{"compound": "Zn3S2Se", "space_group": "P3m1", "method": "HSEsol", "calculated smallest direct gap [eV]": 2.669}
{"compound": "TiSnS4", "system": "slab model of the (110) surface, thickness t ≈ 8 Å (ordered-cell indices), Te substitution at the outermost S sites", "method": "PBEsol", "electron affinity [eV]": 5.49}
{"compound": "TaVC2 (110) surface", "space_group": "P4/mmm", "system": "slab thickness = 4.3 Å", "method": "WC", "remark": "doubtful: it includes the strain energy of another functional's geometry", "surface energy [J/m²]": 1.86}
{"compound": "elemental cadmium", "system": "slab model of the (001) surface, thickness of about 11 Å, with substitution of the outermost Cd by Ag", "method": "PBE", "mean distance to the nearest neighbour [Å]": 2.937, "height between the outermost atoms [Å]": 7.912, "distance from a replaced site to the nearest atom of the rest of the film [Å]": 2.894}
{"compound": "CaIn (100) surface", "space_group": "I4/mmm", "system": "slab thickness = 3.6 Å", "method": "PBEsol", "work function [eV]": 4.10}
{"compound": "WTaTe4", "space_group": "P-6m2", "system": "V substituting for Ta, 1 in 4", "method": "LDA", "density of states within about 0.4 eV of the Fermi level [states/eV per atom]": 0.408, "spin polarisation near the Fermi level [%]": -5.65, "net spin moment of the cell [μB]": 1.709, "largest spin moment on one atom [μB]": 1.221}
{"compound": "CuGaSiO4", "space_group": "Cc", "system": "Mn_Cu, substitution level 1/6", "method": "r²SCAN", "substitution energy [eV]": -1.71}
{"compound": "Cd3S2Se", "space_group": "P3m1", "system": "Cl_Se (site 2 of 2), 25% Cl substitution", "method": "PBE0", "remark": "doubtful: the moment doesn't fit the electron count, so bands are partly filled on this k-mesh", "calculated widest gap near the Fermi level [eV]": 0.228, "calculated gap between filled and empty levels [eV]": 0.000, "net spin moment of the cell [μB]": 0.778, "largest spin moment on one atom [μB]": 0.175}
{"compound": "molybdenum(IV) selenide", "system": "2D sheet", "method": "LDA", "calculated band gap [eV]": 1.57}
{"compound": "zircon-type lutetium orthoarsenate", "system": "Va_As⁰, supercell of 48 atoms", "method": "PBEsol", "net spin moment of the cell [μB]": 1, "largest spin moment on one atom [μB]": 0.265}
{"compound": "As4S3Se3", "space_group": "Cm", "system": "sheet, 2 layers", "method": "LDA", "ionization potential [eV]": 5.50}
{"compound": "FeB-type hafnium monosilicide (100) surface", "space_group": "Pnma", "system": "slab thickness = 13.8 Å", "method": "optB88-vdW", "surface energy [J/m²]": 2.63}